DFT results

cubic scandium(III) oxide, O-site Si ($\mathrm{Si_{O}}$), 1 in 24 by hybrid DFT (HSE06) -> substitution energy 9.7 eV
triclinic InGa$_3$PAs$_3$ (P1), Ga-site Sn ($\mathrm{Sn_{Ga}}$) (next to 3 As and 1 P), 1 in 12 by DFT-PBEsol (remark: doubtful) -> substitution energy 1.1 eV